Simulation summary

Task: estimate the rMS-RPBEl result for RuNiSi (P4/nmm, No. 129) (lattice parameters set to PtNiSi values).
Answer: magnetic moment per atom 0.5 μB per atom